{"formula": "tetragonal WSi2", "sg": "I4/mmm", "case": "F bound to the W vacancy, F in 1-fold Si coordination", "xc": "DFT-r2SCAN", "shortest F-Si distance [Å]": 1.68, "distance of F from the nearest ideal W site (a vacated one) [Å]": 1.18}